Computed values

DFT (r2SCAN) predicts that NiAl2O in I-4m2 has a crystallographic density Dx of 4.51 g/cm3, a formation energy ΔEcp relative to the most competing phases of 299 meV per atom, an energy of cohesion of 5.13 eV per atom and a density of states at the Fermi level of 0.26 per eV per atom.
r²SCAN+U predicts that GdAg7Mn7InF48 in P1 has a crystallographic density Dx of 4.62 g/cm3 and a formation energy ΔEcp relative to the most competing phases of 17 meV per atom.
DFT (r2SCAN) predicts that HoPaO4 in P42/mmc has a crystallographic density Dx of 10.01 g/cm3 and a formation energy ΔEcp relative to the most competing phases of -161 meV per atom.
DFT (r2SCAN) predicts that Co2Ni5In in I4/mmm has a crystallographic density Dx of 9.36 g/cm3, a formation energy ΔEcp relative to the most competing phases of 64 meV per atom, an energy of cohesion of 4.39 eV per atom and a density of states at the Fermi level of 0.68 per eV per atom.
DFT (r2SCAN) gives ZnO2 in Pnnm a crystallographic density Dx of 5.50 g/cm3, a formation energy ΔEcp relative to the most competing phases of 233 meV per atom and an energy of cohesion of 3.25 eV per atom. Measurements on ZnO2 (Pa-3) find a density of 5.5 g/cm³.
r²SCAN+rVV10 predicts that alpha-Ag3VO4 has a crystallographic density Dx of 6.45 g/cm3, a formation energy ΔEcp relative to the most competing phases of -39 meV per atom and an energy of cohesion of 4.49 eV per atom.
r²SCAN+U gives NaGd15Ti15PO48 in P1 a crystallographic density Dx of 6.88 g/cm3 and a formation energy ΔEcp relative to the most competing phases of 55 meV per atom.
DFT (r2SCAN) predicts that TaWC2 in R-3m has a crystallographic density Dx of 15.05 g/cm3, a formation energy ΔEcp relative to the most competing phases of 230 meV per atom, an energy of cohesion of 7.99 eV per atom and a density of states at the Fermi level of 0.37 per eV per atom.
r²SCAN+rVV10 predicts that As2Te3 in P-3c1 has a crystallographic density Dx of 6.02 g/cm3, a formation energy ΔEcp relative to the most competing phases of 26 meV per atom and an energy of cohesion of 2.71 eV per atom. Measurements on As2Te3 (C2/m) find a cohesive energy of 2.64 eV per atom (heats of formation). Measurements on As2Te3 (monoclinic, C2/m) find a density of 6.25 g/cm³.
DFT (r2SCAN) predicts that antiperovskite La3SnC has a crystallographic density Dx of 6.39 g/cm3, an energy of cohesion of 5.15 eV per atom and a density of states at the Fermi level of 0.484 per eV per atom.
DFT (r2SCAN) predicts that K3Cu2Au11 in C2/m has a crystallographic density Dx of 12.13 g/cm3, a formation energy ΔEcp relative to the most competing phases of 10 meV per atom, an energy of cohesion of 3.23 eV per atom and a density of states at the Fermi level of 0.26 per eV per atom.
r²SCAN+rVV10 predicts that InGa3S5 in C2 has a crystallographic density Dx of 3.92 g/cm3 and an energy of cohesion of 3.76 eV per atom.
DFT (r2SCAN) gives TiMo3C4 in P-3m1 a crystallographic density Dx of 7.82 g/cm3, an energy of cohesion of 6.77 eV per atom and a density of states at the Fermi level of 0.407 per eV per atom.
r²SCAN+rVV10 predicts that InGa3Sb17 in P3m1 has a crystallographic density Dx of 6.35 g/cm3, a formation energy ΔEcp relative to the most competing phases of 60 meV per atom, an energy of cohesion of 2.84 eV per atom and a density of states at the Fermi level of 0.34 per eV per atom.
DFT (r2SCAN) predicts that Zn2AuScO4 in P-3m1 has a crystallographic density Dx of 7.09 g/cm3, a formation energy ΔEcp relative to the most competing phases of 13 meV per atom and an energy of cohesion of 4.75 eV per atom.
SCAN gives chalcopyrite CdSiAs2 a crystallographic density Dx of 5.08 g/cm3. When it is measured, the density is 5.12 g/cm³ (chalcopyrite, 298 K, X-ray).
DFT (LDA) gives ScZr17Cu6Ga2Si28S3 in Amm2 a crystallographic density Dx of 5.55 g/cm3, a formation energy ΔEcp relative to the most competing phases of 18 meV per atom and a density of states at the Fermi level of 0.22 per eV per atom.
r²SCAN+rVV10 predicts that ScAlO3 perovskite in Pnma has a crystallographic density Dx of 4.32 g/cm3, a formation energy ΔEcp relative to the most competing phases of 4 meV per atom and an energy of cohesion of 6.94 eV per atom. Experiment gives it a density of 4.28 g/cm³ (perovskite).
r²SCAN+rVV10 gives MnRhBi3 in Cmmm a crystallographic density Dx of 10.41 g/cm3, a formation energy ΔEcp relative to the most competing phases of 22 meV per atom, an energy of cohesion of 3.55 eV per atom and a density of states at the Fermi level of 0.38 per eV per atom.
DFT (r2SCAN) gives YSGG (Y3Sc2Ga3O12) a crystallographic density Dx of 5.18 g/cm3, a formation energy ΔEcp relative to the most competing phases of -23 meV per atom and an energy of cohesion of 6.41 eV per atom. Measurements on Y3Sc2Ga3O12 (Ia-3d) find a density of 5.2 g/cm³ (garnet).
DFT (r2SCAN) predicts that beta-V2N in P-31m has a crystallographic density Dx of 6.21 g/cm3, a formation energy ΔEcp relative to the most competing phases of -119 meV per atom, an energy of cohesion of 5.80 eV per atom and a density of states at the Fermi level of 0.51 per eV per atom. As measured, it has a density of 5.99 g/cm³.
DFT (r2SCAN) gives AuHf30SbC15TeBr28 in Cm a crystallographic density Dx of 7.53 g/cm3, a formation energy ΔEcp relative to the most competing phases of 34 meV per atom, an energy of cohesion of 5.90 eV per atom and a density of states at the Fermi level of 0.10 per eV per atom.
DFT (r2SCAN) gives V4Pd2C3 in P-3m1 a crystallographic density Dx of 7.67 g/cm3, a formation energy ΔEcp relative to the most competing phases of 45 meV per atom, an energy of cohesion of 6.01 eV per atom and a density of states at the Fermi level of 0.61 per eV per atom.
DFT (r2SCAN) predicts that RbW5ReAsTe7 in P1 has a crystallographic density Dx of 9.04 g/cm3, a formation energy ΔEcp relative to the most competing phases of 102 meV per atom, an energy of cohesion of 4.62 eV per atom and a density of states at the Fermi level of 0.37 per eV per atom.
DFT (r2SCAN) gives ScZr2Ga in P4/mmm a crystallographic density Dx of 6.03 g/cm3, a formation energy ΔEcp relative to the most competing phases of 83 meV per atom, an energy of cohesion of 4.89 eV per atom and a density of states at the Fermi level of 0.97 per eV per atom.
DFT (r2SCAN) gives Pd2Ga2Al in P-3m1 a crystallographic density Dx of 7.86 g/cm3, a formation energy ΔEcp relative to the most competing phases of 10 meV per atom, an energy of cohesion of 4.13 eV per atom and a density of states at the Fermi level of 0.23 per eV per atom.
DFT (r2SCAN) predicts that Y2GeO5 in C2/c has a crystallographic density Dx of 4.86 g/cm3, a formation energy ΔEcp relative to the most competing phases of -2 meV per atom and an energy of cohesion of 6.47 eV per atom. Measurements on Y2GeO5 (phase not stated) find a density of 4.83 g/cm³.
DFT (r2SCAN) predicts that CaHgSe2 in Pnnm has a crystallographic density Dx of 5.92 g/cm3, a formation energy ΔEcp relative to the most competing phases of 16 meV per atom and an energy of cohesion of 3.18 eV per atom.
DFT (r2SCAN) gives Ba3In3SnB4N4 in P3m1 a crystallographic density Dx of 4.79 g/cm3, an energy of cohesion of 5.01 eV per atom and a density of states at the Fermi level of 0.25 per eV per atom.
DFT (r2SCAN) predicts that AcBeGe in P63/mmc has a crystallographic density Dx of 7.46 g/cm3, a formation energy ΔEcp relative to the most competing phases of -31 meV per atom, an energy of cohesion of 4.32 eV per atom and a density of states at the Fermi level of 0.41 per eV per atom.
DFT (r2SCAN) gives Zr5MnSi3 in P-62m a crystallographic density Dx of 5.96 g/cm3, a formation energy ΔEcp relative to the most competing phases of 208 meV per atom, an energy of cohesion of 5.68 eV per atom and a density of states at the Fermi level of 0.38 per eV per atom.
DFT (r2SCAN) gives Mn2Rh3Bi in P4/nmm a crystallographic density Dx of 11.11 g/cm3, a formation energy ΔEcp relative to the most competing phases of 37 meV per atom, an energy of cohesion of 4.49 eV per atom and a density of states at the Fermi level of 0.26 per eV per atom.